1. tetragonal RhZn2Al (I-4m2): r2SCAN meta-GGA L* 71, CIELAB red-green coordinate a* 3, colour coordinate b* -2, CIELAB chroma C* 4
2. FeRh5Pd2 (I4/mmm): r2SCAN meta-GGA L* 90, CIELAB red-green coordinate a* 1, colour coordinate b* 2, CIELAB chroma C* 2
3. Ti3Ni2Zn3 (P-62m): r2SCAN meta-GGA L* 80, CIELAB red-green coordinate a* 0.00, colour coordinate b* 5, CIELAB chroma C* 5
4. monoclinic YIrSi (P2_1/c): r2SCAN meta-GGA L* 75, CIELAB red-green coordinate a* 2, colour coordinate b* 2, CIELAB chroma C* 3
5. monoclinic Ba2AgGe (P2_1/m): r2SCAN meta-GGA L* 70, CIELAB red-green coordinate a* -2, colour coordinate b* 0.00, CIELAB chroma C* 2
6. Sr3Pd6Ga2 (Im-3m): r2SCAN meta-GGA L* 75, CIELAB red-green coordinate a* 6, colour coordinate b* 7, CIELAB chroma C* 9
7. tetragonal SrCu2Sb2 (I4/mmm): r2SCAN meta-GGA L* 75, CIELAB red-green coordinate a* -1, colour coordinate b* 2, CIELAB chroma C* 2
8. HfNi2Sn2 (P4/nmm): r2SCAN meta-GGA L* 79, CIELAB red-green coordinate a* -2, colour coordinate b* 5, CIELAB chroma C* 5